r2SCAN meta-GGA gives monoclinic Li$_{3}$SbO$_{4}$ (P2/c, #13) a bulk modulus of 98 GPa.
r2SCAN meta-GGA predicts that tetragonal Rb$_{2}$In$_{3}$ (I4/mmm, #139) has a bulk modulus of 19 GPa.
r2SCAN meta-GGA gives TiNbIn2 (P4/mmm) a bulk modulus of 122 GPa.
r2SCAN meta-GGA predicts that triclinic K$_{2}$Ba$_{2}$W$_{3}$O$_{12}$ (P1, #1) has a bulk modulus of 26 GPa.